First-principles data

crystal, symmetry, system, method, remark, highest-frequency Γ mode without LO–TO splitting [cm-1]
VAg₂PO₆, No. 12, "(010) biaxial strain, ε = -2%", r²SCAN, without LO-TO splitting, 1079
Nb₃LiO₈, No. 8, P = 4 GPa, GGA-PBEsol, without LO-TO splitting, 966
VNbMoP3, R3, -1.6% biaxial strain in the (0001) plane, r²SCAN, without LO-TO splitting, 418
VCo3Al2, P4/mmm, -, r²SCAN, without LO-TO splitting, 364
Al₃InAsSb₃, No. 160, -, r²SCAN, without LO-TO splitting, 352
chalcopyrite AlCuSe₂, -, +1.5% strain applied along the [110] axis, PET-OMat-S (machine-learned potential), without LO-TO splitting, 346
NiPt₂Co, No. 10, "(001) biaxial strain, ε = +2.4%", GGA-PBEsol, without LO-TO splitting, 240
GaIrCa₂N, No. 123, -, HSE12+SOC, without LO-TO splitting, 803
ZnMg₂SSe₂, No. 36, -, r²SCAN, without LO-TO splitting, 336
Al₂SeSBr₂, No. 2, fixed Al₂SeSCl₂ cell, rVV10, without LO-TO splitting, 474
Ir₅V, No. 123, -, HSE, without LO-TO splitting, 287
Ge2STe, Cm, +1% biaxial strain in the (001) plane, GGA-PBEsol, without LO-TO splitting, 212
InSc₂Y₃N₆, No. 12, -, GGA-PBEsol, without LO-TO splitting, 588
SnCdNaK, No. 216, -, GGA-PBEsol, without LO-TO splitting, 163
delta-Ni₃Nb, -, "(010) biaxial strain, ε = +1.6%", GGA-PBEsol, without LO-TO splitting, 269
NaLi2P, R3m, -, MACE-MPA-0 (machine-learned potential), without LO-TO splitting, 435
Pt₃NiTa₆, No. 38, "(100) biaxial strain, ε = -0.75%", EAM (force field), without LO-TO splitting, 178
AlAgRb₂I₆, No. 225, -, SevenNet-l3i5 (machine-learned potential), without LO-TO splitting, 171
MnNa₂I₅Br, No. 107, -, PET-OMat-S (machine-learned potential), without LO-TO splitting, 241
ScYC, No. 10, +0.8% strain applied along the [010] axis, r²SCAN, without LO-TO splitting, 543
ordered Hg₀.₂Zn₀.₈Te, No. 119, shear strain of +1.2% between the [100] and [001] directions, GGA-PBEsol, without LO-TO splitting, 194
Ni3Co2Cu, P-3m1, -, GGA-PBEsol, without LO-TO splitting, 277
Zn₃Hg₂Se₄Te, No. 160, -, BEEF-vdW, without LO-TO splitting, 209
Al4SbAsBi2, I-4, -, r²SCAN, without LO-TO splitting, 344